First-principles data

Compound, System, Theory, Result
intermediate in the aqueous cleavage of the Si-O bond of SiH(SiH3)2-OH (a cluster model of silicon) by water (helped by H3PO4), "3 further explicit waters, etchant at 1 mol/L, associative path; at this point: adduct", B3LYP-D4/C-PCM, Si-O distance (bond to the leaving group) 2.074 Å
second saddle point along the aqueous acid-hydrolysis pathway for Si-O bond scission in Si(OH)₃-OSi(OSiH₃)₃ by H₃O⁺ (SiO₂ cluster model), "3 further explicit waters, etchant at 1 mol/L, associative path; at this point: Si-O breaks and H transfer", B3LYP-D4/C-PCM, Si-O distance (bond to the leaving group) 2.119 Å; magnitude of the imaginary frequency 313 cm-1
first transition state in the aqueous cleavage of the Si-O bond of Si(OH)2-O in the ring Si(OH)2O(SiH2O) (a cluster model of strained SiO2) by HO2⁻ (keeping its O-O bond), "3 further explicit waters, etchant at 1 mol/L, associative path; at this point: Si-O forms", B3LYP-D4/C-PCM, Si-O distance (bond to the leaving group) 1.697 Å; magnitude of the imaginary frequency 100 cm-1; Si-O distance (forming bond) 2.772 Å; angle between the forming bond and the bond to the leaving group 73 degrees
intermediate in the aqueous cleavage of the Si-O bond of Si(CH3)(OH)2-OSiH3 (a cluster model of a low-k organosilicate) by acid hydrolysis with H3O⁺, "no further explicit waters, etchant at 1 mol/L, associative path; at this point: adduct", B3LYP-D4/C-PCM, Si-O distance (bond to the leaving group) 1.952 Å
second transition state in the aqueous cleavage of the Si-O bond of Si(CH3)(OH)2-OSiH3 (a cluster model of a low-k organosilicate) by water (helped by F⁻), "3 further explicit waters, etchant at 1 mol/L, associative path; at this point: Si-O breaks and H transfer", B3LYP-D4/C-PCM, Si-O distance (bond to the leaving group) 2.052 Å
second intermediate (Int2) for OH⁻ attack on SiF₃-OSi(OH)₃ (a cluster representing SiO₂) leading to Si–O bond rupture in water, "6 further explicit waters, etchant at 1 mol/L, associative path; at this point: adduct", B3LYP-D4/C-PCM, Si-O distance (bond to the leaving group) 1.651 Å
the first transition state in the aqueous cleavage of the Si-O bond of Si(CH3)F2-OSiH3 (a cluster model of a low-k organosilicate) by water (helped by H3PO4), "3 further explicit waters, etchant at 1 mol/L, associative path; at this point: Si-O forms", B3LYP-D4/C-PCM, Si-O distance (bond to the leaving group) 1.642 Å; magnitude of the imaginary frequency 122 cm-1; Si-O distance (forming bond) 2.324 Å; angle between the forming bond and the bond to the leaving group 80 degrees
second intermediate in the aqueous cleavage of the Si-O bond of Si(OH)₃-OSi(OSiH₃)₃ (a cluster model of SiO₂) by water, "3 further explicit waters, in pure water, associative path; at this point: adduct", B3LYP-D4/C-PCM, Si-O distance (bond to the leaving group) 1.799 Å
second saddle point along the aqueous acid-hydrolysis pathway for Si-O bond scission in SiF₃-OSi(OH)₃ by H₃O⁺ (SiO₂ cluster model), "1 further explicit water, etchant at 1 mol/L, associative path; at this point: 2 H transfers", B3LYP-D4/C-PCM, Si-O distance (bond to the leaving group) 1.772 Å; magnitude of the imaginary frequency 528 cm-1
third transition state in the aqueous cleavage of the Si-O bond of Si(NH2)(OH)2-OSiH3 (a cluster model of silicon oxynitride) by HO2⁻ (keeping its O-O bond), "3 further explicit waters, etchant at 1 mol/L, associative path; at this point: Si-O forms", B3LYP-D4/C-PCM, Si-O distance (bond to the leaving group) 1.690 Å; magnitude of the imaginary frequency 117 cm-1; Si-O distance (forming bond) 2.627 Å; angle between the forming bond and the bond to the leaving group 175 degrees
second intermediate in the aqueous cleavage of the Si-O bond of Si(OH)3-OHf(OH)3 (a cluster model of a silicate of Hf) by H3PO4, "3 further explicit waters, etchant at 1 mol/L, associative path; at this point: adduct", B3LYP-D4/C-PCM, Si-O distance (bond to the leaving group) 1.696 Å
first intermediate in the aqueous cleavage of the Si-O bond of SiF3-OHf(OH)3 (a cluster model of a silicate of Hf) by acid hydrolysis with H3O⁺, "3 further explicit waters, etchant at 1 mol/L, associative path; at this point: adduct", B3LYP-D4/C-PCM, Si-O distance (bond to the leaving group) 1.641 Å
first transition state for breaking the Si-O bond of Si(CH₃)(OH)₂-OSi(OH)₃ (SiCOH low-k cluster model) with H₂PO₄⁻ in aqueous solution, "3 further explicit waters, etchant at 1 mol/L, associative path; at this point: Si-O forms", B3LYP-D4/C-PCM, Si-O distance (bond to the leaving group) 1.656 Å; magnitude of the imaginary frequency 106 cm-1; Si-O distance (forming bond) 2.189 Å; angle between the forming bond and the bond to the leaving group 81 degrees